First-principles data

Within PBEsol, Cr5Mo4Fe in P4/mmm, tetragonal is found to have a volumetric mass density of 9.015 g/cm3, a mean nearest-neighbor separation of 2.549 Å, a unit cell dimension a of 2.973 Å, a lattice parameter c of 14.58 Å and a mean first-shell distance at the Cr site of 2.642 Å.

Within r²SCAN+rVV10, SnNbSe4 in C2/m, monoclinic is found to have a volumetric mass density of 5.735 g/cm3, a mean nearest-neighbor separation of 2.628 Å, a unit cell dimension a of 12.57 Å, a cell parameter along the b axis of 3.660 Å, a lattice parameter c of 6.723 Å and a lattice angle β of the conventional cell of 98.98 deg.

TiRuO3 in R3c, rhombohedral was studied in r2SCAN, where its volumetric mass density equals 6.367 g/cm3, its mean nearest-neighbor separation equals 1.962 Å, its unit cell dimension a equals 4.880 Å, its lattice parameter c equals 14.94 Å and its average nearest-neighbor distance at the 6-coordinate Ru site equals 2.068 Å.

BaPbAsCl in Pmm2, orthorhombic was studied in r²SCAN+rVV10, where its volumetric mass density equals 5.823 g/cm3, its mean nearest-neighbor separation equals 2.997 Å, its unit cell dimension a equals 4.408 Å, its cell parameter along the b axis equals 6.354 Å, its lattice parameter c equals 4.631 Å and its average nearest-neighbor distance at the 2-coordinate As site equals 2.830 Å.

MgVS2 in C2/m was studied in PBEsol, where its volumetric mass density equals 3.609 g/cm3, its mean nearest-neighbor separation equals 2.493 Å, its unit cell dimension a equals 5.998 Å, its cell parameter along the b axis equals 3.612 Å, its lattice parameter c equals 6.281 Å and its lattice angle β of the conventional cell equals 109.5 deg.

Within PBEsol, Au in I4/mmm, tetragonal is found to have a volumetric mass density of 18.78 g/cm3, a mean nearest-neighbor separation of 2.848 Å and an average nearest-neighbor distance at the 14-coordinate Au site of 3.032 Å. Experiment gives Au (Fm-3m) a density of 19.3 g/cm³ (pure).

PtZn2Cu4 in R3m was studied in r2SCAN, where its volumetric mass density equals 10.68 g/cm3, its mean nearest-neighbor separation equals 2.559 Å, its unit cell dimension a equals 2.661 Å, its lattice parameter c equals 44.11 Å and its average nearest-neighbor distance at the 12-coordinate Pt site equals 2.676 Å.

Ca2Ag2ZrSe4S in Cm, monoclinic was studied in HSE06, where its volumetric mass density equals 5.170 g/cm3, its mean nearest-neighbor separation equals 2.695 Å, its unit cell dimension a equals 13.24 Å, its cell parameter along the b axis equals 3.877 Å, its lattice parameter c equals 10.36 Å and its lattice angle β of the conventional cell equals 117.4 deg.

AlBiTe in Cmc2_1, orthorhombic was studied in r2SCAN, where its volumetric mass density equals 5.948 g/cm3, its mean nearest-neighbor separation equals 2.678 Å, its unit cell dimension a equals 3.825 Å, its cell parameter along the b axis equals 16.53 Å, its lattice parameter c equals 6.421 Å and its average nearest-neighbor distance at the 3-coordinate Te site equals 2.651 Å.

Sc5PAs4 in Immm was studied in r2SCAN, where its volumetric mass density equals 4.556 g/cm3, its mean nearest-neighbor separation equals 2.712 Å, its unit cell dimension a equals 3.851 Å, its cell parameter along the b axis equals 5.452 Å, its lattice parameter c equals 19.29 Å and its average nearest-neighbor distance at the 6-coordinate Sc site equals 2.726 Å.

Within HSE06, ZnAl4P4S in R3m, rhombohedral is found to have a volumetric mass density of 2.677 g/cm3, a mean nearest-neighbor separation of 2.340 Å, a unit cell dimension a of 3.867 Å, a lattice parameter c of 47.31 Å and an average nearest-neighbor distance at the 4-coordinate P site of 2.365 Å.

C6H6In2Br2Se4 in P-1 (at 1 GPa) was studied in HSE06+D3, where its volumetric mass density equals 3.693 g/cm3, its mean nearest-neighbor separation equals 1.491 Å and its mean first-shell distance at the Br site equals 1.897 Å.